First-principles data

[HSE06 at r²SCAN's lattice] sapphire (Al2O3), substitutional C impurity at the Al site adjacent to a vacancy on the Al sublattice, charge +3, C3 symmetry, local vibrational mode: the highest of 2, 2-fold degenerate (remark: its lab check passed, but had no case like this; the ground state's spin is unsure): harmonic frequency ω = 1511 1/cm
[r²SCAN on HSE06 geometries] beta-Ga2O3, substitutional C impurity at the O site, charge -1, spin 1/2, on the O site with 3 Ga at a mean 1.87 Å, about Cs symmetry, nucleus: O with 3 Ga at 1.87 to 1.94 Å, 3.06 Å from the atom with the most spin, mean of 2 alike: ¹⁷O quadrupole coupling constant = 4.81 MHz, N↑ − N↓ in the atom's Voronoi cell = 0.013 electrons
[HSE06] m-HfO2, substitutional Mg impurity at the Hf site adjacent to the H interstitial, net spin 1 μB at charge -2 and 0 μB at charge -3, in a metastable form at charge -2 (remark: one charge is never the lowest (negative U); the pair isn't bound at some charges; from an extrapolated curve; such values missed their lab check): Franck–Condon relaxation energy in charge state -3 after a vertical transition from charge state -2 = 3.18 eV
[r²SCAN with HSE06 band edges] GaAl7N8 (space group Cm), substitutional C impurity at the N site, an ordered alloy, on the 2a site with 3 Al + 1 Ga neighbours at a mean 1.91 Å, in the growth that favours it most, with chemical potentials relative to the elements of 0 eV for C and -1.3 eV for N (remark: not checked against measurements): formation energy at the VBM for charge state +2 = 2.69 eV, formation energy at the VBM for charge state +1 = 2.76 eV, formation energy at the VBM for charge state -1 = 5.29 eV
[r²SCAN] amorphous In-Zn oxide (In:Zn = 1:3), O atom (bonded to 1 In and 3 Zn; 2.51 Å from the defect) at an O vacancy with one H 4.1 Å away (charge -1; as H on metal; the missing O was bonded to 1 In and 3 Zn; the metals nearest to the vacant site are In at 1.4 Å, Zn at 1.8 Å, Zn at 2.1 Å, Zn at 2.7 Å and Zn at 3.3 Å) (remark: such values missed their lab check; a learned potential made the glass; it may ionize in a larger cell; metals trap two of the electrons, and in HSE06 such forms are almost never as stable as charge +1): NQCC C_Q for ¹⁷O = -1.24 MHz, η (EFG) = 0.33
[r²SCAN] Au, In–vacancy pair moving on the Au sublattice, path: the lowest for long-range travel (remark: a rival form or path lies close; the same calculation in PBEsol missed its lab check): activation volume for migration (positive when the barrier increases with pressure) = 2.9 Å3, dE_m/dε for in-plane biaxial strain, (111) plane (ε > 0 in tension, min. over orientations) = -18 meV/%, dE_m/dε for in-plane biaxial strain, (111) plane (ε > 0 in tension, max. over orientations) = -11 meV/%, minimum strain derivative of the migration barrier over orientations, uniaxial stress along [100] (tensile strain positive) = -46 meV/%, maximum strain derivative of the migration barrier over orientations, uniaxial stress along [100] (tensile strain positive) = 22 meV/%
[non-spin-polarized r²SCAN+rVV10//rev-vdW-DF2] SiH3Br* → SiH3* + Br* reaction on ScSi(010) (remark: the same calculation in rev-vdW-DF2 missed its lab check; these minima needn't be the lowest): forward barrier height from the neighbouring reactant-side minimum to the transition state = 0.016 eV, ETS − E(local minimum just after the TS) = 0.534 eV
[r²SCAN on r²SCAN+rVV10 geometries] OH-terminated m-ZrO2(-111) (4.5 bridging OH nm⁻²), surface Zr atom (bonded to 6 O; 1.4 Å below the adsorbate-free surface's top heavy atom) beside intact adsorbed EtCOOH, coverage 0.75 per nm² (remark: at best metastable, as a reacted form is lower; a bond of the surface opens): ground-state partial charge on Zr from Bader analysis = 2.64 e, Zr Bader charge (core-hole state, incl. hole charge) = 2.68 e
[harmonic transition-state theory on rev-vdW-DF2] HI* → H* + I* on PF3-precovered Ir(111) (2.9 PF3/nm²), 1.03 nm² cell (remark: this method missed its lab check on clean surfaces' barriers; the saddle is mainly another motion than the bond's breaking): log₁₀ of the forward rate constant kf (s⁻¹) at 200 °C = 11.5, log₁₀ of the forward rate constant kf (s⁻¹) at 300 °C = 11.7, log₁₀ of the forward rate constant kf (s⁻¹) at 400 °C = 11.8, 300 °C reverse rate constant per site at unit coverages, log10(k/s⁻¹) = -1.7
[r²SCAN + T-matrix and Boltzmann transport] InP, substitutional Ni impurity at the In site, charge -1, 2 unpaired electrons, no free-carrier scattering, 1e20 defects/cm³, 300 K, relaxation-time approximation (remark: this method missed its lab check on dopants that give free carriers; the defect's scattering is probably a little low; leaves out scattering by the defect's spin or reorientation): phonon frequency at 50% cumulative lattice thermal conductivity = 0.99 THz, phonon MFP at 50% thermal conductivity accumulation = 210 nm
[harmonic transition-state theory on r²SCAN+rVV10//rev-vdW-DF2] reaction Ni(CH2CHCH2)(Cp)* + H* → Ni(CH2CHCH2)* + CpH* on Ni/Si-terminated NiSi(111) precovered with 2.6 H per nm², 1.16 nm² cell (remark: the same calculation in rev-vdW-DF2 missed its lab check on clean surfaces' barriers; the layer rearranges into a higher form than its reference, and a lower one may exist; DFT didn't follow the whole path; may be too fast, as any rise to the separated fragments isn't counted): log10 of the forward rate constant in site⁻¹ s⁻¹ at 200 °C and unit coverages = 3.2, log10 of the forward rate constant in site⁻¹ s⁻¹ at 300 °C and unit coverages = 4.9, log10 of the forward rate constant in site⁻¹ s⁻¹ at 400 °C and unit coverages = 6.2
[transition-state theory with Eckart tunneling on PW6B95-D3(BJ)//ωB97X-D3(BJ)] gas-phase silylation Mo(CH2CHCH2)Cp(CO)2 + Si2Cl6 → Mo(SiCl3)Cp(CO)2 + SiCl3CH2CHCH2 (remark: not checked against measurements): log10 k_HPL at 100 °C (k in cm³/molecule/s) = -40.0, log10 k_HPL at 200 °C (k in cm³/molecule/s) = -35.0, log10 k_HPL at 300 °C (k in cm³/molecule/s) = -31.8, log10 k_HPL at 400 °C (k in cm³/molecule/s) = -29.4
[r²SCAN with HSE06 band edges] MgAl2O4 spinel (space group Fd-3m), Pd interstitial (remark: a further charge may be stable; a lower state may be missing; the guest may have taken a host atom's site): max. stable charge state q = 4 e
[r²SCAN with a full core hole] amorphous In-Ga oxide (In:Ga = 2:1), O atom (neighbours Ga at 1.85 Å (which has 5 O), Ga at 2.05 Å (5 O), In at 2.18 Å (6 O), In at 2.29 Å (7 O)), defect-free, quenched sample 4, 1 eV broadening, energy scale calibrated to ZnO's measured peak (remark: not checked against measurements; a learned potential made the glass): X-ray absorption cross-section σ at O K-edge peak 1 of 2 = 0.90 Mb, O K-edge XAS peak cross-section (peak 2 of 2) = 1.07 Mb
[RPBE on r²SCAN+rVV10 geometries] (111)-oriented polar orthorhombic Hf0.5Zr0.5O2 (space group Pca2_1) between short-circuited (0001)-oriented ruthenium electrodes, 6 cation planes thick, ordered alloy, hcp Ru strained to fit the film, abrupt single-domain model, polarization counted from cubic fluorite, with Al in place of the metal of the electrode's first plane at its top interface (remark: not checked against measurements): interface-averaged electron Schottky barrier in the up-polarized state minus that in the down-polarized state = -0.04 eV, energy per unit area for upward polarization relative to downward = 0.27 J/m2
[r²SCAN] amorphous In-Zn mixed oxide with a molar In-to-Zn ratio of 1:2, In atom (bonded to 5 O; 3.26 Å from the defect) at an O vacancy holding one H (charge +1; as H on metal; the missing O was bonded to 1 In and 3 Zn; nearest metals Zn at 1.7 Å, In at 1.9 Å, Zn at 2.2 Å, Zn at 2.7 Å and In at 3.3 Å) (remark: such values missed their lab check, which had only other elements; a learned potential made the glass): C_Q(¹¹⁵In) = 275 MHz, η (EFG) = 0.81
[PBEsol with a finer k-mesh on r²SCAN+rVV10 geometries] a shorted capacitor of polar (Pca21) ZrO2 (001) between Mo(110) electrodes, 8 cation planes thick, bcc Mo strained to fit the film, abrupt single-domain model, polarization counted from cubic fluorite, with 1/2 H added for each outermost cation at its top interface, polarized away from the top interface (remark: the same calculation in HSE06 missed its lab check): electron injection barrier at the electrode from which the polarization points away = 1.32 eV, EC − EF at the interface that the polarisation points towards = 1.20 eV, hole Schottky barrier height with polarization pointing away from the interface = 2.53 eV, hole injection barrier at the electrode to which the polarization points = 2.64 eV
[CCSD(T)//ωB97X-D3(BJ)] the gas-phase dissociative electron attachment e⁻ + GaCl3(OMe2) → GaCl2(OMe2)⁻ (as loosely held pieces) + Cl (remark: not checked against measurements): thermodynamic threshold energy at 0 K = 1.90 eV
[PBEsol ΔSCF on r²SCAN+rVV10 geometries] bare Ge(100), with buckled dimers (p(2×2)), C atom (bonded to 3 H and C; one of 4 alike) of intact adsorbed Si(OEt)4, coverage 0.78 per nm² (remark: its lab check passed, but had no case like this): C 1s core-level binding energy (CLBE, from the surface's pre-adsorption vacuum level, aligned to one measured peak) = 289.86 eV
[PBEsol] gallium at the Σ7 (21-30)[0001] symmetric tilt grain boundary in hcp ruthenium, one solute atom per 0.61 nm² (remark: only its sign in r2SCAN was checked against measurements; the host has moments that may be an artifact): solute-induced change in the work of separation per solute atom in the Rice-Wang model, lowest-energy site on either fracture surface (negative = embrittling) = -1.25 eV
[r²SCAN] an O vacancy with added H near the interface of HfO2/SiO2 on Si(001) (model 2), 0.0 Å into the Si from interface 1, the upper (001) face of Si against SiO2 (remark: one site in one model; not checked against measurements): BE w.r.t. interstitial H at 6.5 Å into Si (BE > 0 if bound, EF = E_VBM of Si) = 0.90 eV, binding energy Eb vs. H_i located 6.5 Å into the Si (EF at mid-gap of Si, positive = bound) = 0.90 eV, energy gained on trapping H from an interstitial site 6.5 Å deep in the Si with EF at the bottom of the Si conduction band = 0.77 eV
[LC-ωPBE-D3(BJ)/SMD//B3LYP-D4] the aqueous cleavage of the Si-C bond of SiF3-CH2Cl (a cluster model of a low-k film, as made or after a plasma) by HF2⁻, 3 further explicit waters, etchant at 1 mol/L, associative path (remark: this method missed its lab check; the change with temperature is unreliable): per-bond log10 TST rate (rate in s⁻¹) for 1 M etchant at T = 80 °C = -1.3
[r²SCAN+rVV10] β-Si3N4(0001) with 6.0 NH2 and 6.0 NH per nm², reaction N-H* + N-Sn(NMe2)3* → (N)2Sn(NMe2)2* + HNMe2 (later ligand exchange; following N-H* + Sn(NMe2)4 → N-Sn(NMe2)3* + HNMe2; the grafted Sn is bonded to one NH of the surface), 1.50 nm² cell: energy of the slab's highest occupied state with respect to vacuum prior to reaction = -4.27 eV, energy of the slab's lowest unoccupied state relative to the vacuum level before reaction = -0.80 eV, μz(TS) − μz(initial surface) per cell with z pointing out of the surface = -0.28 e Å
[r²SCAN+rVV10] B/P co-doped amorphous silica (3 B and 2 P per 14 Si, Si28B6P4O75 supercell), reaction Si-O + HCl → Si-Cl + H-O of one molecule with one Si-O bond, at one 1.62 Å bond picked for a low transition state, with the attacked Si bonded to 4 O, and the leaving O to 2 Si at an angle of 137° to the bond, with the molecule beside it, before it reacts (remark: the glass is a bond-switching model): Bader effective charge of the Si being attacked = 3.27 e, partial charge (Bader) on the leaving O = -1.63 e, QTAIM charge of the molecule's Cl atom = -0.44 e, atoms-in-molecules (AIM) net charge of the transferred hydrogen = 0.41 e
[DD-r²SCAN] cubic diamond (C), Na on a lattice site, net spin 0 μB at charge +1 and 1 μB at charge 0, in a metastable form at charge 0 (remark: the spin is unsure; may be a broken-symmetry spin state): transition level ε(+/0) measured from the VBM = 1.90 eV, transition level ε(+/0) measured down from the CBM = 3.69 eV
[r²SCAN] HfB2 (space group P6/mmm), Ag impurity, rich limits set by the pure elements or spontaneous vacancies, ignoring other compounds (remark: not checked against measurements; may not be converged with the cell's size; this route is in doubt): equilibrium activation energy for diffusion by the interstitial mechanism, relative to its most stable site (Hf-rich limit) = 10.37 eV, equilibrium activation energy for diffusion by the interstitial mechanism, relative to its most stable site (B-rich limit) = 11.92 eV
[PBEsol on r²SCAN geometries] 1L-WSe2, recoil ejection of Se from the surface, kick 50° from the outward normal at a random open azimuth to the Se atom, which has 3 Se-W bonds to the surface and is outermost, 1.51 nm² cell at 0 K (remark: not checked against measurements): unrelaxed removal energy of neutral Se (all atoms fixed) = 6.37 eV
[RPBE on r²SCAN geometries] TiB2 (space group P6/mmm), vacancy-mediated Rh diffusion, on Ti's site, paired with a vacancy of Ti (remark: not checked against measurements; activation energies built on it missed their lab check): migration barrier within the (001) plane = 5.20 eV, Em (3D), upper bound = 8.44 eV, energy of the highest solute–vacancy exchange transition state above the lowest-energy solute–vacancy pair = 3.55 eV
[DD-PBE0] F on O's site in amorphous In-Ga-Zn oxide (In:Ga:Zn = 2:1:1), at an O site originally bonded to Ga at 1.86 Å, Ga at 1.90 Å, In at 2.05 Å (remark: a learned potential made the glass; not checked against measurements; one site in one model; includes a lasting rearrangement of the glass): Fermi level, counted upwards from the conduction band minimum, at which the ion takes two electrons and parts into a neutral O vacancy and a distant ion (charge +1) = 0.12 eV
[rev-vdW-DF2] substitutional Mn impurity at a lattice site 1.8 Å beneath the (100) surface of Cu (remark: this method missed its lab check on pure metals): substitutional incorporation energy of an isolated Mn atom, with the displaced Cu placed in solid Cu = -3.49 eV, segregation energy relative to the equivalent site 5.4 Å below the surface (negative if this site is favored) = -0.05 eV
[HSE06] Ga vacancy near the interface of amorphous Al2O3 on amorphous InGaZnO4, 2.2 Å into the amorphous InGaZnO4 from interface 1 (remark: one site in one model; the glass itself may hold the carrier; an unsure charge correction; this method missed its lab check): ε(-1/-3) − E_VBM, a-InGaZnO4 = 1.91 eV
[binary-encounter-Bethe (BEB) theory on G0W0 levels//ωB97X-D3(BJ)] gaseous IrO2(OH)2, name: dihydroxodioxoiridium (remark: not checked against measurements): total ionization cross section at an incident electron energy of 70 eV = 11.9 Å², total ionization cross section at an incident electron energy of 100 eV = 12.2 Å², total ionization cross section at an incident electron energy of 200 eV = 10.5 Å², total ionization cross section at an incident electron energy of 500 eV = 6.60 Å², total ionization cross section at an incident electron energy of 1000 eV = 4.11 Å²